First-principles data

[r2SCAN+rVV10] α-cristobalite SiO2(101) with a single-silanol surface concentration of 4.9 × 10¹⁴ cm⁻², reaction O-Sn(tBu)(NMe2)2* + H2O → O-Sn(tBu)(NMe2)(OH)* + HNMe2 (co-reactant's ligand exchange; following O-H* + Sn(tBu)(NMe2)3 → O-Sn(tBu)(NMe2)2* + HNMe2; the grafted Sn is bonded to one O of the surface), 1.63 nm² cell: top of the slab's occupied states referenced to vacuum before the step = -5.40 eV, lowest unoccupied orbital energy of the unreacted slab on the vacuum scale = -1.45 eV, outward dipole change Δμ per cell (TS − initial surface) = 0.00 e Å